{"formula": "Ta2B(101) [I4/mcm]/CuSbS2(001) [Pnma] stack", "xc": "r2SCAN+rVV10", "shortest distance across [Å]": 1.96, "interface dipole [eV]": -1.14}
{"formula": "Tc(10-10) [P63/mmc]/Y2SiO5(20-1) [C2/c] stack", "xc": "r2SCAN+rVV10", "remark": "this method failed a lab check: work of separation", "work of separation [J/m²]": 1.75}
{"formula": "NaF(001) covered by AgMg(110)", "xc": "r2SCAN+rVV10", "spacing [Å]": 2.49}
{"formula": "CuAlTe2(110) [I-42d]/AlInAs2(112) [P-4m2] [zincblende (110)] stack, coincidence cell 2", "xc": "HSE06", "remark": "not checked against measurements", "valence offset (film less substrate) [eV]": 0.23, "conduction offset (film less substrate) [eV]": 0.93}
{"formula": "AlN(10−10) covered by Ga(010)", "xc": "r2SCAN+rVV10", "remark": "this method failed its lab check", "work of separation [J/m²]": 1.86, "work of adhesion (at most twice the metal's surface energy) [J/m²]": 1.86, "contact angle [degrees]": 66}
{"formula": "P42/n Ag4SiO4(111) on P-1 HfZrO4(101) [baddeleyite (-101)]", "xc": "r2SCAN+rVV10", "work of separation [J/m²]": 1.41, "shortest distance across [Å]": 2.02, "interface dipole [eV]": -0.21}
{"formula": "a-B0.9Ti0.1O1.55/GaAs heterojunction", "xc": "r2SCAN", "remark": "a learned potential made the glass; this method failed its lab check", "insulator density [g/cm³]": 1.670, "insulator's optical permittivity": 2.120}
{"formula": "AlP/AlAsP (6.25% P), coherently strained to (001)-oriented GaAs", "xc": "HSE06 + spin-orbit coupling", "electron barrier from the first layer into the second [eV]": 0.424, "hole barrier from the first layer into the second [eV]": -0.324, "computed first layer's gap [eV]": 1.886, "computed second layer's gap [eV]": 1.987}
{"formula": "β-gallia-structured Al2O3(100) covered by Ag(111)", "xc": "r2SCAN+rVV10 with HSE06 band edges", "electron barrier [eV]": 2.66, "lab value": "Ag on Al2O3: Schottky barrier for electrons 2.71 eV (film, 77 K, 2.5 nm thermally grown AlOx tunnel barrier, Fowler-Nordheim tunnelling onset)"}
{"formula": "Ta5Si3 contact to ZnTe(001)", "xc": "r2SCAN", "interface energy [J/m²]": 1.35}
{"formula": "Pnma PtSi(011) on P-6m2 MoP(10-11)", "xc": "r2SCAN+rVV10", "work of separation [J/m²]": 2.74, "shortest distance across [Å]": 2.27, "contact potential [eV]": 0.58}
{"formula": "R-3m RbDyO2(0001) on P63/mmc AgCoO2(0001)", "xc": "r2SCAN+rVV10 with HSE06 band edges", "remark": "4f levels left out", "valence offset (film less substrate) [eV]": -1.63, "conduction offset (film less substrate) [eV]": 0.61}
{"formula": "MoP(10-11) [P-6m2]/LaSeF(10-10) [P63/mmc] stack", "xc": "r2SCAN+rVV10", "remark": "this method failed a lab check: work of separation", "work of separation [J/m²]": 0.73}
{"formula": "PtSi contact to Si(001), with Se segregated at the interface", "xc": "r2SCAN with HSE06 band edges", "remark": "this method failed its lab check", "electron barrier [eV]": 0.43, "hole barrier [eV]": 0.69}
{"formula": "bixbyite-structured In2O3(110) covered by TiN(001)", "xc": "r2SCAN+rVV10 with HSE06 band edges", "electron barrier [eV]": -0.52}
{"formula": "KBr(001) covered by Zr(0001)", "xc": "r2SCAN+rVV10", "remark": "this method failed a lab check: a work of adhesion's change between two substrates", "work of separation [J/m²]": 0.53, "work of adhesion (at most twice the metal's surface energy) [J/m²]": 0.53, "contact angle [degrees]": 137}